First-principles data

compound, space group, theory, computed band gap [eV]
Au4Li4Ge, I4/mmm, HSE12s, 0.00